Calculated properties

Within r2SCAN with independent particles and HSE06's gap, where absorption reaches 1 per μm, Pb4HfTiO8 (space group P-4b2) (remark: by direct transitions alone, 0.35 eV above the indirect gap) is found to have a photon energy at which absorption reaches 1 per μm of 3.31 eV.